First-principles data

formula	system	method	remark	shortest edge length of the pseudo-cubic unit cell [Å]	pseudocubic lattice parameter b_pc, with a_pc ≤ b_pc ≤ c_pc [Å]	longest edge of the pseudocubic cell [Å]
tetragonal (P42/nmc) HfO2 with Lu on 6.25% of the cation sites and compensating vacancies on 1.56% of the O sites	clamped to the polar phase's (111) plane at +2% biaxial strain, in its own lowest orientation, one quasi-random Hf30Lu2O63 cell	DFT-LDA	not checked against measurements; the tetragonal cell is distorted, and is tetragonal only on average	5.040	5.058	5.138
polar Pca2₁ HfO2 with cation-site fractions of 6.25% La and 6.25% Ta	Hf28La2Ta2O64 SQS supercell, one configuration, matched to the polar phase's (001) plane at 0% biaxial strain, own lowest-energy orientation	GGA-PBEsol	not checked against measurements	5.057	5.078	5.251
Hf0.5Zr0.5O2 (polar orthorhombic Pca2₁) doped with Sr on 3.12% of the cation sublattice and charge-balanced by vacancies on 1.56% of O sites	Zr16Hf15SrO63 SQS supercell, one configuration, matched to the polar phase's (001) plane at -3% biaxial strain, own lowest-energy orientation	r2SCAN+rVV10	not checked against measurements	4.895	5.104	5.319
Ti-doped tetragonal Hf0.5Zr0.5O2 (P42/nmc) with 12.5% of the cation sites substituted	Hf14Zr14Ti4O64 SQS supercell, one configuration, matched to the polar phase's (001) plane at -2% biaxial strain, own lowest-energy orientation	GGA-PBEsol	not checked against measurements; the tetragonal cell is distorted, and is tetragonal only on average	4.892	5.121	5.251
antipolar orthorhombic (Pbca) HfO2 with Y on 3.12% of the cation sites and P on 3.12% of the cation sites	stress-free, one quasi-random Hf30YPO64 cell	r2SCAN meta-GGA	not checked against measurements	5.014	5.090	5.251
HfO2 (polar orthorhombic Pca2₁) doped with Er on 6.25% of the cation sublattice and charge-balanced by vacancies on 1.56% of O sites	Hf30Er2O63 SQS supercell, one configuration, matched to the polar phase's (001) plane at 0% biaxial strain, own lowest-energy orientation	GGA-PBEsol	not checked against measurements	5.032	5.070	5.240
Nd-doped, O-deficient tetragonal HfO2 (P42/nmc) with Nd on 6.25% of cation sites and compensating vacancies on 1.56% of O sites	Hf30Nd2O63 SQS supercell, one configuration, matched to the polar phase's (111) plane at -2% biaxial strain, own lowest-energy orientation	DFT-LDA	not checked against measurements; the tetragonal cell is distorted, and is tetragonal only on average	5.024	5.049	5.094
tetragonal (P42/nmc) HfO2 with La on 6.25% of the cation sites and H on 3.12% of the anion sites	stress-free, one quasi-random Hf30La2O62H2 cell	DFT-LDA	not checked against measurements; the tetragonal cell is distorted, and is tetragonal only on average	5.039	5.066	5.107
monoclinic (P21/c) Hf0.5Zr0.5O2 with uncompensated vacancies on 3.12% of the O sites	clamped to the polar phase's (001) plane at -2% biaxial strain, in its own lowest orientation, one quasi-random Hf16Zr16O62 cell	DFT-LDA	not checked against measurements	4.898	5.091	5.281
antipolar orthorhombic (Pbca) ZrO2 with Be on 3.12% of the cation sites and compensating vacancies on 1.56% of the O sites	clamped to the polar phase's (001) plane at +2% biaxial strain, in its own lowest orientation, one quasi-random Zr31BeO63 cell	GGA-PBEsol	not checked against measurements	4.932	5.170	5.358
antipolar orthorhombic (Pbca) Hf0.5Zr0.5O2 with N on 3.12% of the anion sites and compensating vacancies on 1.56% of the O sites	clamped to the polar phase's (001) plane at -2% biaxial strain, in its own lowest orientation, one quasi-random Hf16Zr16O61N2 cell	r2SCAN+rVV10	not checked against measurements	4.941	5.143	5.252
HfO2 + 3.12 at.% Sr + 3.12 at.% Mo (cation basis), orthorhombic Pbca, antipolar	unstressed, disorder represented by a single Hf30SrMoO64 quasirandom cell	r2SCAN meta-GGA	not checked against measurements	5.019	5.079	5.237
tetragonal (P42/nmc) ZrO2 with Al on 12.5% of the cation sites and compensating vacancies on 3.12% of the O sites, with the dopants filling adjacent cation planes in turn, normal to the polar phase's c axis	stress-free, Zr28Al4O62 cell	DFT-LDA	not checked against measurements	4.988	5.021	5.092
polar orthorhombic (Pca21) Hf0.5Zr0.5O2	clamped to the polar phase's (101) plane at 0% biaxial strain, in its own lowest orientation, one quasi-random Hf16Zr16O64 cell	GGA-PBEsol	not checked against measurements	5.034	5.055	5.242
Ca-Nb co-doped m-HfO2 (P21/c), 6.25 cat% Ca and 12.5 cat% Nb	unstressed, disorder represented by a single Hf26Nb4Ca2O64 quasirandom cell	DFT-LDA	not checked against measurements	5.052	5.141	5.209
HfO2 (polar orthorhombic Pca2₁) doped with La on 6.25% of the cation sublattice and charge-balanced by vacancies on 1.56% of O sites	Hf30La2O63 SQS supercell, one configuration, matched to the polar phase's (001) plane at -3% biaxial strain, own lowest-energy orientation	GGA-PBEsol	not checked against measurements	4.892	5.101	5.319